Calculated properties

Calculations on the (100) surface of TaNb4Ge3 (I4/mcm) (10.1 Å film) with r2SCAN meta-GGA yield a WF of 4.29 eV.
With vdW-DF2, we obtain for a film with its surfaces parallel to the (110) planes of LiCaCoH6 (approx. thickness 9 Å, Cl instead of the outermost H) a WF of 4.13 eV.
Calculations on YNiAu(001) surface (P21/c, #14) (film thickness 6.8 Å) with r²SCAN+rVV10 yield a WF of 3.86 eV.
With DFT (PBEsol), we obtain for Rh3In(100) surface (I4/mmm, #139) (film thickness 5.9 Å) a WF of 4.89 eV.